| compound | space group | system | theory | result | measured |
|---|---|---|---|---|---|
| Mo3Al | Immm | +4.5% shear strain between [010] and [001] | LDA | calculated electronic band gap 0.00 eV | unstrained Mo3Al (A15, Pm-3n): band gap = 0 eV (a metal, no gap) |
| LaO$_3$Sc | #194 | [0001] axis strained uniaxially by +2% | MACE-MPA-0 (machine-learned potential) | strain energy 2.609 meV/atom; tension-positive uniaxial stress 2.716 GPa | - |